Calculated properties

formula, symmetry, system, theory, net spin magnetic moment per cell [μ_B], maximum local spin moment [μ_B]
monoclinic NaOH, P21/m, "neutral interstitial H, 24-atom cell", PBE, 1, 0.456
SrAg4CdO4, C2, "neutral Ag vacancy (site 1 of 2), 30-atom cell", r2SCAN, 0.947, 0.111